Computed values

Calculations on ZrTe2 [R-3m] (at 3 GPa) with HSE06+D3(BJ) yield a calculated band gap of 0.00 eV. Calculations on NaAsSe2 [R3m] with PET-OMAD-S (machine-learned potential) yield a shear modulus (Hill average) of 19.46 GPa, a Young's modulus (Hill average) of 50.64 GPa, an elastic constant C11 of 77.27 GPa, an elastic constant C12 of 29.85 GPa, an elastic constant C13 of 21.48 GPa and an elastic constant C33 of 81.26 GPa. Calculations on Ta3Cr5 [P4/mmm] with HSE06 hybrid DFT yield a lowest optical phonon at the zone centre (negative if imaginary) of 49.14 cm⁻¹. With PET-OMat-S (machine-learned potential), we obtain for ScAgGaSn [Pmmm] a shear modulus (Hill average) of 31.25 GPa, a Young's modulus (Hill average) of 81.59 GPa, a Poisson's ratio (Hill average) of 0.305, a longitudinal speed of sound in a polycrystal of 3.963 km/s, a transverse speed of sound in a polycrystal of 2.098 km/s and an elastic Debye temperature of 257.4 K. With r2SCAN meta-GGA, we obtain for Na3VO4 [P-43m] (remark: doubtful) a hole mass (harmonic mean over directions) of 6.843 m_e. With optB88-vdW, we obtain for Al2RuPd [Fm-3m] a calculated band gap of 0.00 eV. Calculations on BaCrF6 [R-3m] (-0.5% biaxial strain in the (0001) plane) with DFT-LDA yield a density of states within about 0.2 eV of the Fermi level of 0.918 states/eV per atom, a spin polarisation near the Fermi level of 100 % and a largest spin moment on one atom of 1.857 μB. With DFT (PBEsol), we obtain for BaInSb [P3m1] (remark: without LO-TO splitting) a highest zone-center phonon frequency of 133 cm-1. With TM, we obtain for AlBN2 [P3m1] (at 2 GPa) a volume of 8.1 Å³/atom. With DFT (PBEsol), we obtain for Fe2SnPb [Imm2] a density of states within about 0.4 eV of the Fermi level of 0.858 states/eV per atom, a spin polarisation near the Fermi level of -26.52 %, a shear modulus (Hill average) of 50.82 GPa, a Young's modulus (Hill average) of 128.9 GPa, a highest zone-centre vibration of the computed cell of 247.6 cm⁻¹ and a largest spin moment on one atom of 2.120 μB. With GFN1-xTB (tight binding), we obtain for Al4AsP3 [Amm2] an elastic Debye temperature of 437.0 K. Calculations on PdNiP [P-62m] with DFT (PBEsol) yield a density of states within about 0.2 eV of the Fermi level of 0.630 states/eV per atom.